Simulation summary

Formula & Space group & System & Functional & Result \\
\hline
InGaAl2Sb3As & Cm & - & PBEsol & lowest optical phonon at the zone centre (negative if imaginary) 54.35 cm⁻¹ \\
AlGa2P2Sb & Cm & +2% (100) biaxial strain & AM05 & volume 24 Å³/atom \\